compound	symmetry	case	theory	remark	result
alpha-quartz SiO2	-	Ce at the Si position	HSE06	-	distance between Ce and its nearest neighbor O in the +2 charge state 2.01 Å; distance of the Ce atom from the lattice site, charge +2 1.47 Å; distance between Ce and its nearest neighbor O in the 0 charge state 2.05 Å; distance of the Ce atom from the lattice site, charge 0 0.27 Å; distance between Ce and its nearest neighbor O in the -1 charge state 2.16 Å; distance of the Ce atom from the lattice site, charge -1 0.31 Å
P21/c monoclinic ZrO2 with 12.5% Y and 6.25% Si cation-site substitution and 3.12% compensating O-site vacancies	-	stress-free, Zr26Y4Si2O62 SQS supercell, one configuration	LDA	not checked against measurements; the monoclinic phase is strongly distorted	pseudocubic lattice parameter, shortest axis 5.134 Å; bpc (apc ≤ bpc ≤ cpc) 5.142 Å; longest pseudocubic lattice parameter 5.311 Å
Mo(110) at a terrace loading of 0.9 I/nm²	-	etch step *MoI + *I → MoI2(g) (the Mo is an adatom, and takes I from the terrace), 1.12 nm² slab cell	RPBE//r2SCAN+rVV10	not checked against measurements; the open-shell product is less sure	overall reaction energy to the desorbed products 5.21 eV; E_des(product) 5.11 eV
a-In–Ga–Zn–O with cation ratio In:Ga:Zn = 3:1:2	-	O atom (bonded to 2 In and 2 Zn; 2.97 Å from the defect) at interstitial H (charge +1; as a hydroxyl; nearest metals Zn at 2.3 Å, Zn at 2.3 Å, In at 2.6 Å, In at 2.9 Å and In at 3.0 Å)	LAK on r2SCAN geometries	such values missed their lab check; a learned potential made the glass	electric quadrupole coupling constant C_Q of the O-17 nucleus -2.03 MHz
loss of F⁻ from SnH3F on gas-phase electron attachment to leave neutral SnH3	-	-	CCSD(T)//ωB97X-D3(BJ)	not checked against measurements	thermodynamic threshold energy at 0 K 1.71 eV
cubic Sc2O3	Ia-3, #206	Cl–vacancy pair moving on the O sublattice, path: the lowest for long-range travel, charge +3	r²SCAN	a rival form or path lies close; not checked against measurements	activation volume for migration (positive when the barrier increases with pressure) 3.7 Å³; strain derivative of the migration barrier for biaxial strain in the (001) plane (tensile positive), minimum over orientations -183 meV/%; biaxial strain sensitivity of the activation energy for migration, (001) plane, tension positive, signed maximum over orientations 45 meV/%; min. dE_m/dε over orientations (uniaxial stress ∥ [110], tensile ε > 0) -176 meV/%; largest (most positive) strain coefficient of the migration energy among orientations, under uniaxial tension along [110] 37 meV/%
P21/c monoclinic Hf0.5Zr0.5O2 with 12.5% Gd and 6.25% Ti cation-site substitution and 3.12% compensating O-site vacancies	-	stress-free, Hf13Zr13Gd4Ti2O62 SQS supercell, one configuration	r2SCAN+rVV10	-	mass density 7.717 g cm⁻³; effective polar phonon wavenumber 323 cm⁻¹
bond scission in SiBrCl2* yielding SiCl2* + Br* on Si-terminated TiSi(210) (axes chosen so that b < c < a)	-	-	optB88-vdW//rev-vdW-DF2	not checked against measurements	ΔE of reaction with adsorbates at infinite separation -0.12 eV
N_O defect in a-In-Ga-Zn-O with a cation ratio of In:Ga:Zn = 4:2:3	-	oxygen site, original nearest neighbors: Ga 1.83 Å, Zn 2.03 Å, In 2.18 Å	r²SCAN	a learned potential made the glass; not checked against measurements, and a related check on crystals missed; a single hole may be bound too weakly; one site in one model	U_eff 0.43 eV
amorphous In-Ga-Zn oxide (In:Ga:Zn = 2:3:1)	-	In atom (neighbours O at 2.06, 2.10, 2.16, 2.24, 2.27 and 2.36 Å; nearest metal Ga at 3.15 Å; 5.46 Å from the defect) at an O vacancy (charge +1; the missing O was bonded to 1 In and 2 Ga; nearest metals Ga at 1.7 Å, In at 2.1 Å, Ga at 2.3 Å, Ga at 3.2 Å and Ga at 3.7 Å)	LAK on r2SCAN geometries	a learned potential made the glass; this form is never the stable one in HSE06	site-projected s spin magnetisation (PAW sphere) 0.002 electrons; atomic p spin population (PAW sphere) 0.002 electrons; spin-up minus spin-down d occupation in the atom's PAW sphere 0.001 electrons
V_O defect in amorphous In-Ga-Zn oxide, In/Ga/Zn = 1/3/2	-	simulation cell of 168 atoms, sample ID 1	HSE06 (relaxed in HSE06)	a learned potential made the glass; not checked against measurements; corrected for the glass's own relaxation	long-range diffusion barrier relative to the most stable site, q = +2 1.75 eV
insertion reaction SiCl4 + SiF2 → SiCl3SiClF2 in the gas phase	-	-	ωB97M-V//ωB97X-D3(BJ)	-	H(products) − H(reactants) at 298 K -116.3 kJ mol⁻¹; Gibbs free energy change for the reaction at 100 °C and 1 bar -60.0 kJ mol⁻¹; Gibbs free energy change for the reaction at 200 °C and 1 bar -44.0 kJ mol⁻¹; Gibbs free energy change for the reaction at 300 °C and 1 bar -28.0 kJ mol⁻¹; Gibbs free energy change for the reaction at 400 °C and 1 bar -12.0 kJ mol⁻¹
unsupported 8-cation-layer (101) slab cleaved from ferroelectric o-Hf0.5Zr0.5O2 (Pca21)	-	c-axis polarization, plane-by-plane Hf/Zr alternation, 1 extra Cl⁻ on the + surface and as many extra H⁺ on the − surface per 37 Å² cell	LDA on r2SCAN+rVV10 geometries	not checked against measurements	surface energy σ (mean of both faces, relative to the crystal and free HCl at 0 K) 1.3 J/m^2; energy measured from the monoclinic (P21/c) bulk and a reservoir of free HCl at 0 K 409.1 meV per cation; ΔE_bulk of the parent phase relative to the m-phase (P21/c) 43.3 meV per cation; E_ads per charge pair put on the faces of the bare film by taking up HCl (negative if favourable) -3.592 eV
perovskite BaSnO3	-	(110) film at -2% biaxial strain, space group Imma	LDA	not checked against measurements; functionals give different space groups	deformation energy vs. the unstressed lattice 54.9 meV per formula unit; average biaxial stress (+ tensile, − compressive) -6.7 GPa
reaction NiCp2* → Ni(cyclo[CCHCHCHCH])(Cp)* + H* on Ni/Si-terminated NiSi(111) precovered with 2.6 H per nm²	-	slab cell with a surface area of 1.54 nm²	harmonic transition-state theory on rev-vdW-DF2	this method missed its lab check on clean surfaces' barriers; any barrier to entering the layer is left out; may be too fast, as any rise to the separated fragments isn't counted	log10 of the reactive sticking probability at 300 °C, assuming no blocking by the layer -0.2
tetragonal SrAg2Si2	I4/mmm, #139	r2SCAN-relaxed structure	HSE06 + Boltzmann transport with a constant mean free path	the same calculation in r2SCAN missed its lab check; a component's sign depends on the scattering that is assumed	ordinary RH (B ∥ a, B → 0, 295 K) -0.706 ×10⁻¹⁰ m³/C; ordinary Hall resistivity per unit field ρH/B at 295 K for weak B along c (negative for electron-like conduction) 0.051 ×10⁻¹⁰ m³/C; ordinary Hall coefficient R0 in the weak-field limit at 295 K, averaged over directions (negative for electron-like carriers) -0.454 ×10⁻¹⁰ m³/C
CsCl-type LuCd	-	r2SCAN-relaxed structure	HSE06 + Boltzmann transport with a constant mean free path	not checked against measurements	transverse orbital magnetoresistance Δρ/ρ at Bλ = 100 T nm (averaged over three axes) 1.3 %; transverse orbital magnetoresistance Δρ/ρ at Bλ = 1000 T nm (averaged over three axes) 23 %; longitudinal Lorentz-force magnetoresistance Δρ/ρ0 (three-axis mean, B × mean free path = 100 T nm) 0.18 %; longitudinal Lorentz-force magnetoresistance Δρ/ρ0 (three-axis mean, B × mean free path = 1000 T nm) 3.5 %
gaseous AlFCl2	-	name: dichlorofluoroaluminium	binary-encounter-Bethe (BEB) theory on Hartree-Fock orbitals with an ωB97M-V threshold	not checked against measurements	⟨σ_ion v⟩ for Maxwellian electrons at kT_e = 2 eV 8.4e-17 m³/s; ⟨σ_ion v⟩ for Maxwellian electrons at kT_e = 3 eV 1e-15 m³/s; ⟨σ_ion v⟩ for Maxwellian electrons at kT_e = 5 eV 8.9e-15 m³/s; ⟨σ_ion v⟩ for Maxwellian electrons at kT_e = 10 eV 5.5e-14 m³/s
rhombohedral Nb6Zn7	R-3m, #166	r2SCAN-relaxed structure	r2SCAN + Boltzmann transport with a constant relaxation time	this method missed its lab check on Hall coefficients for a constant mean free path	ordinary RH (B ∥ a, B → 0, 295 K) 5.28 ×10⁻¹⁰ m³/C; ordinary Hall resistivity per unit field ρH/B at 295 K for weak B along c (negative for electron-like conduction) -30.6 ×10⁻¹⁰ m³/C; ordinary Hall coefficient R0 in the weak-field limit at 295 K, averaged over directions (negative for electron-like carriers) -6.67 ×10⁻¹⁰ m³/C
pristine Ru(0001)	-	ordered monolayer of the amine C6H7N (R-NH2 → RNH2*, R = phenyl)	r2SCAN+rVV10 on rev-vdW-DF2 geometries	not checked against measurements; a small difference, which magnifies errors; at one density or more, not every molecule is bonded to the surface	ΔE_rxn per additional molecule for a coverage change from 3.97 to 4.54 nm⁻² (exothermic if negative) 0.4 eV
Ni	Fm-3m	solute Ag on the (111) surface, unreconstructed, with the A step (close-packed, with a square microfacet), on the vicinal (557) surface with terraces 12.0 Å wide, one Ag per 7.3 Å of step, with Ag attached to the step as an adatom	r2SCAN+rVV10 on rescaled PBEsol geometries	-	μ(Ag) 0.0 μB
tetragonal RbCu4S3	P4/mmm, #123	r2SCAN-relaxed structure	HSE06 + Boltzmann transport with a constant relaxation time	the same calculation in r2SCAN missed its lab check on Hall coefficients for a constant mean free path; so anisotropic that a polycrystal's value can lie far from the mean	ordinary RH (B ∥ a, B → 0, 295 K) 7.28 ×10⁻¹⁰ m³/C; ordinary Hall resistivity per unit field ρH/B at 295 K for weak B along c (negative for electron-like conduction) 4.83 ×10⁻¹⁰ m³/C; ordinary Hall coefficient R0 in the weak-field limit at 295 K, averaged over directions (negative for electron-like carriers) 6.46 ×10⁻¹⁰ m³/C
non-crystalline InGaZnO4 formed by cooling at 270 kelvin per picosecond	-	O atom (bonded to 2 Ga and 1 Zn; to 3 Ga and 1 Zn without the defect; 2.01 Å from the defect) at an O vacancy (charge +2; the missing O was bonded to 1 In, 1 Ga and 2 Zn; nearest metals Ga at 2.2 Å, In at 2.4 Å, Zn at 2.7 Å, Zn at 2.9 Å and Ga at 3.3 Å)	r²SCAN	not checked against measurements; a learned potential made the glass; without the cell's charged background, about 0.2 eV higher per unit of positive charge; with the core hole its sign may differ	initial-state contribution to the O 1s binding energy shift from the average over O atoms in the defect-free film 0.79 eV; O 1s binding energy shift in the initial-state approximation, relative to the same atom without the defect 0.65 eV
wurtzite CoO(0001) with 5.7 bridging OH per nm² (a model of native cobalt oxide)	-	reaction O-H* + Hf(NMe2)4 → O-Hf(NMe2)3* + HNMe2 (Hf(NMe2)4 = tetrakis(dimethylamido)hafnium) at a full inhibitor layer of aniline (bound by aniline + OH* → C6H6N* + H2O; 3.6 per nm²), in-plane cell area 1.40 nm²	r2SCAN+rVV10	-	Bader charge on the reacting Hf atom in the transition state 2.46 e; Bader charge on the reacting N atom in the transition state -1.28 e
a-In–Ga–Zn–O with cation ratio In:Ga:Zn = 5:1:3	-	In atom (bonded to 5 O; to 6 O without the defect; 3.33 Å from the defect) at an O vacancy holding two H (charge +2; as one H on metal and a hydroxyl; the missing O was bonded to 3 In and 1 Ga; nearest metals Ga at 1.8 Å, In at 2.3 Å, In at 2.3 Å, In at 2.3 Å and In at 3.5 Å)	HSE06 on r2SCAN geometries	such values missed their lab check, which had only other elements; a learned potential made the glass	¹¹⁵In quadrupolar coupling constant C_Q 334 MHz
non-polar orthorhombic (Pbcn) Hf0.5Zr0.5O2 with Mn on 3.12% of the cation sites and compensating vacancies on 1.56% of the O sites	-	stress-free, one quasi-random Zr16Hf15MnO63 cell	r²SCAN	not checked against measurements	pseudocubic lattice parameter, shortest axis 4.952 Å; bpc (apc ≤ bpc ≤ cpc) 5.231 Å; longest pseudocubic lattice parameter 5.718 Å
gas-phase dissociation PH2Me → PHMe + H	-	-	ωB97M-V//ωB97X-D3(BJ)	not checked against measurements	bond dissociation energy (BDE) at 0 K 3.44 eV
bare W(110)	-	N atom (in C5H16NSi2; bonded to H and 2 Si, and to W of the surface) of reacted SiMe3(NHSiMe3) (split into C5H16NSi2 (on W) and CH3 (on W)), coverage 0.88 per nm²	r2SCAN+rVV10	other products may be lower	interatomic distance between bonded N and H atoms 1.02 Å; d_min(N–Si) 1.78 Å; largest bond length d(N–Si) 1.82 Å; adsorbate–surface N–W bond length 2.26 Å; z − z(top heavy atom of the adsorbate-free surface) 2.4 Å
gas-phase dissociative ionization e⁻ + W(C2Me2)(CO)4 → W(CO)4⁺ + MeC≡CMe + 2 e⁻	-	C2Me2: 2-butyne	ωB97M-V//ωB97X-D3(BJ)	not checked against measurements; far from the other functionals	thermodynamic threshold energy at 0 K 10.38 eV
post-reaction complex of the ligand exchange SiBr4 + AlH3 → SiHBr3 + AlH2Br in the gas phase	-	multiplicity = 1	PBE0-D3(BJ)//ωB97X-D3(BJ)	not checked against measurements	relative enthalpy at 298 K (vs. separated reactants) -115.1 kJ mol⁻¹
a-Si3N4 with 4.3 NH2/nm² and 4.3 NH/nm²	-	reaction N-[C4H8O]* + Hf(NEtMe)4 → N-Hf(NEtMe)3* + [C4H8O]NEtMe* (Hf(NEtMe)4 = tetrakis(ethylmethylamido)hafnium) at a full inhibitor layer of butanal (bound by butanal → C4H8O*; 0.9 per nm²), in-plane cell area 1.16 nm²	HSE06-D3(BJ)//r2SCAN+rVV10	not checked against measurements; an unconfirmed saddle; crowded by its periodic images; its edge-sharing tetrahedra may be unusually reactive; one patch of a glass that a learned potential made; the slab has a lower form	energy barrier with respect to the adsorbed state 2.93 eV
molybdenite (MoS2)	P6_3/mmc, #194	Cl interstitial defect, at the chemical-potential limit giving the lowest formation energy, Δμ(Cl) = -1.2 eV (elemental reference)	r2SCAN+rVV10 with HSE06 band edges	a lower state may be missing; not converged with the cell's size; not checked against measurements	energy of formation for net charge +1 with the electron chemical potential at the VBM 3.36 eV; energy of formation for net charge -1 with the electron chemical potential at the VBM 4.45 eV; formation energy for EF in the middle of the band gap 3.71 eV